ZrPtGa2 (Pnma) by r²SCAN → density of states within about 0.4 eV of the Fermi level 0.227 states/eV per atom
In2FeY6 (P-62m), Al_In, site fraction 1/6 by r²SCAN → density of states within about 0.4 eV of the Fermi level 0.828 states/eV per atom, spin polarisation near the Fermi level 25.02 %, net spin moment of the cell 3.967 μB, largest spin moment on one atom 2.673 μB
Nb2WMo4 (R3m), Sn substituting for Nb (site 1 of 2), 1 in 8 by r2SCAN+SOC → density of states within about 0.4 eV of the Fermi level 0.518 states/eV per atom
Al3GaFe4 (Pmmm), Ni_Fe (next to 6 Al and 2 Ga), site fraction 1/16 by GGA-PBEsol → density of states within about 0.4 eV of the Fermi level 1.043 states/eV per atom, spin polarisation near the Fermi level -52.54 %, net spin moment of the cell 9.183 μB, largest spin moment on one atom 1.001 μB